Al5PdY3 (P-62m) | PBEsol | elastic constant C33 151.4 GPa | elastic constant C44 85.26 GPa | Poisson's ratio (Voigt–Reuss–Hill average) 0.217 | polycrystalline longitudinal elastic wave velocity vl 6.098 km/s | shear sound speed (polycrystalline) 3.667 km/s | elastic Debye temperature θD 443.7 K